- CdMnSe2 in Cm, P dopant on a Se site (P_Se) (next to 3 Cd and 1 Mn), 1-in-16 replacement: PBEsol substitution energy 1.56 eV
- tin(IV) nitride in P31c, O dopant on a N site (O_N) (site 4 of 4), 1-in-16 replacement: PBEsol+D3 (remark: doubtful: it includes the strain energy of another functional's geometry) substitution energy -2.24 eV
- ZrMoS4 in P-6m2, vanadium dopant on a Zr site, 1-in-4 replacement: SevenNet-0 (machine-learned potential) (remark: doubtful: it includes the strain energy of another functional's geometry) substitution energy 1.29 eV
- TiTaAlC in P-3m1, Si substituting for Al, 1 in 8: PBEsol substitution energy -0.28 eV
- TiSiC2 in P3m1, Sb substituting for Si (site 1 of 2), 1 in 8: LDA (remark: doubtful: it includes the strain energy of another functional's geometry) substitution energy 2.86 eV
- VZn3 in Pm-3m, Al dopant on a Zn site (Al_Zn), 1-in-24 replacement: PBE substitution energy -0.54 eV
- Cu in Fm-3m, Hf substituting for Cu, 1 in 27: revPBE (remark: doubtful: it includes the strain energy of another functional's geometry) substitution energy 0.29 eV
- HfMoC in P31m, N substituting for C (site 1 of 2), 1 in 9: PBE (remark: doubtful: it includes the strain energy of another functional's geometry) substitution energy -1.26 eV
- Mo2SSeTe2 in P3m1, Ta dopant on a Mo site (Ta_Mo) (next to 3 S and 3 Te), 1-in-8 replacement: r2SCAN+rVV10 (remark: doubtful: it includes the strain energy of another functional's geometry) substitution energy -0.73 eV
- Hf2TiNb3N6 in P3m1, C dopant on a N site (C_N) (site 1 of 6), 1-in-24 replacement: PET-OMAD-S (machine-learned potential) substitution energy 1.54 eV
- cubic aluminium arsenide, Sb dopant on an As site (Sb_As), 1-in-16 replacement: PBEsol (remark: doubtful: it includes the strain energy of another functional's geometry) substitution energy 0.84 eV
- SnGe2Sb2Te6 in Cm, Bi dopant on a Ge site (Bi_Ge) (site 1 of 2), 1-in-6 replacement: rVV10 substitution energy 0.18 eV
- w-boron monoarsenide, Sn dopant on an As site (Sn_As), -2% biaxial strain in the (0001) plane, 1/18 doping: PBEsol (remark: doubtful: it includes the strain energy of another functional's geometry) substitution energy 2.17 eV
- Sc2InAl3N6 in P31m, O dopant on a N site (O_N) (next to 3 Al and 1 In), 1-in-18 replacement: PBEsol substitution energy -1.33 eV
- TiNbCN in P4/mmm, Pb dopant on a Nb site (Pb_Nb), 1-in-8 replacement: PBEsol substitution energy 8.25 eV
- fluorite-type LuH2 in Fm-3m, Y substituting for Lu, 1 in 8: PBEsol substitution energy -0.08 eV
- GaAl4As3Sb2 in Cm, In dopant on an Al site (In_Al) (next to 3 As and 1 Sb), 1-in-12 replacement: PBE+D3(BJ) (remark: doubtful: it includes the strain energy of another functional's geometry) substitution energy 0.38 eV
- GaAl5Sb6 in P3m1, Zn substituting for Al (site 1 of 5), 1 in 15: PBEsol+D3 (remark: doubtful: it includes the strain energy of another functional's geometry) substitution energy 0.90 eV
- elemental iron in I4/mmm, Mn at a substitutional site (Mn_Fe), 1-in-32 replacement: PBE substitution energy -0.16 eV
- GaAl3PSb2As in Pm, Sn substituting for Sb (next to 4 Al), 1 in 8: r2SCAN substitution energy 1.41 eV
- Ge3Si5 in P3m1, Sb dopant on a Si site (Sb_Si) (site 1 of 5), -3% biaxial strain in the (0001) plane, 1/20 doping: LDA (remark: doubtful: it includes the strain energy of another functional's geometry) substitution energy 1.04 eV
- InGa3SeS3 in P3m1, I dopant on a Se site (I_Se), 1-in-4 replacement: PBEsol+D3(BJ) (remark: doubtful: it includes the strain energy of another functional's geometry) substitution energy 1.05 eV
- yttrium orthoniobate in P21, La dopant on an Y site (La_Y), 1-in-4 replacement: PW91 (remark: doubtful: it includes the strain energy of another functional's geometry) substitution energy 0.57 eV
- SnWS3Se in P3m1, Bi substituting for Se, under -1% of biaxial strain in the (0001) plane, 1 in 4: PET-OMat-S+D3(BJ) (machine-learned potential) substitution energy 1.74 eV
- W3MoS3Se5 in P3m1, Sb dopant on a Se site (Sb_Se) (site 4 of 5), 1-in-15 replacement: MACE-MPA-0+D3(BJ) (machine-learned potential) substitution energy 1.69 eV
- Ba2PbHfO6 in Fm-3m, Ta dopant on a Pb site (Ta_Pb), 1-in-4 replacement: PBEsol substitution energy -6.41 eV
- SnGe2Si3N8 in C2, In substituting for Si (site 1 of 2), 1 in 6: PBEsol substitution energy 4.66 eV
- NiCu2 in Fm-3m, Mn substituting for Ni, 1 in 8: AM05 (remark: doubtful: it includes the strain energy of another functional's geometry) substitution energy 0.62 eV
- Te5Se in P2, Sb dopant on a Te site (Sb_Te) (site 3 of 3), 1-in-20 replacement: PBE (remark: doubtful) substitution energy 0.08 eV
- Hf3S4Se2 in P-3m1, Sb dopant on a Se site (Sb_Se), 1-in-8 replacement: MACE-MPA-0+D3(BJ) (machine-learned potential) substitution energy 2.31 eV
- Li3Zn in Fm-3m, Bi dopant on a Zn site (Bi_Zn), 1-in-8 replacement: r2SCAN substitution energy -1.92 eV
- WMoPt2 in Pmm2, Pb dopant on a Mo site (Pb_Mo), 1-in-8 replacement: PBEsol substitution energy 2.39 eV